shorted metal-ferroelectric-metal structure of Pca2_1 Hf0.5Zr0.5O2(001) with Ti-terminated TiN(111) as top and bottom electrodes, 8 cation planes thick, ordered alloy, rock-salt TiN strained to fit the film, abrupt single-domain model, polarization counted from cubic fluorite, with 1/6 O removed for each outermost cation at its top interface / RPBE on r2SCAN+rVV10 geometries (remark: not checked against measurements; a band edge is near the Fermi level in r2SCAN+rVV10, so carriers may spill into the film; electrons in the film probably pin an interface's barrier) / difference in electron barrier height averaged over both contacts (upward minus downward polarisation): -0.06 eV
(0001)-oriented wurtzite Al0.67Sc0.33N between short-circuited titanium-terminated TiN(111) electrodes, 8 cation planes thick, ordered alloy with zigzag chains of the rarer cation, rock-salt TiN strained to fit the film, abrupt single-domain model, with W in place of the metal of the electrode's first plane at its top interface / TASK on r2SCAN+rVV10 geometries (remark: not checked against measurements; the electrode is strained by up to 5.6%; an electrode reconstructed) / difference in electron barrier height averaged over both contacts (upward minus downward polarisation): -0.18 eV
polar o-phase (Pca21) Hf0.5Zr0.5O2(001) with RuAl(110) top and bottom contacts shorted together, 8 cation planes thick, ordered alloy, CsCl-type RuAl strained to fit the film, abrupt single-domain model, polarization counted from cubic fluorite, with 1 O added for each outermost cation at its top interface / RPBE on r2SCAN+rVV10 geometries (remark: not checked against measurements; an electrode reconstructed) / difference in electron barrier height averaged over both contacts (upward minus downward polarisation): -0.13 eV / up-polarity energy with respect to down polarity: -0.40 J m-2
wurtzite Al0.67Sc0.33N(0001) capacitor with short-circuited W(110) electrodes, 8 cation planes thick, ordered alloy with zigzag chains of the rarer cation, bcc W strained to fit the film, abrupt single-domain model, with 1 N added for each outermost cation at its top interface / r2SCAN+rVV10 (remark: not checked against measurements; an electrode reconstructed) / difference in electron barrier height averaged over both contacts (upward minus downward polarisation): -0.39 eV / up-polarity energy with respect to down polarity: -2.38 J m-2 / top-electrode voltage needed to cancel the built-in energy bias between the two polarities, to first order: 1.13 V
short-circuited Ru(0001)/Hf0.5Zr0.5O2(111)/Ru(0001) capacitor with a polar Pca2_1 film, 6 cation planes thick, ordered alloy, hcp Ru strained to fit the film, abrupt single-domain model, polarization counted from cubic fluorite, with Hf in place of all the outermost cations at its top interface / TASK on r2SCAN+rVV10 geometries (remark: not checked against measurements) / difference in electron barrier height averaged over both contacts (upward minus downward polarisation): -0.02 eV
short-circuited W(110)/HfO2(001)/W(110) capacitor with a polar Pca2_1 film, 8 cation planes thick, bcc W strained to fit the film, abrupt single-domain model, polarization counted from cubic fluorite, with 1/2 H added for each outermost cation at its top interface / LDA on r2SCAN+rVV10 geometries (remark: not checked against measurements) / difference in electron barrier height averaged over both contacts (upward minus downward polarisation): -0.14 eV / up-polarity energy with respect to down polarity: -0.11 J m-2
wurtzite Al0.67Sc0.33N(0001) capacitor with short-circuited Mo(110) electrodes, 8 cation planes thick, ordered alloy with zigzag chains of the rarer cation, bcc Mo strained to fit the film, abrupt single-domain model, with Ru in place of the metal of the electrode's first plane at its top interface / LDA on r2SCAN+rVV10 geometries (remark: not checked against measurements; an electrode reconstructed) / difference in electron barrier height averaged over both contacts (upward minus downward polarisation): -0.24 eV / up-polarity energy with respect to down polarity: -0.82 J m-2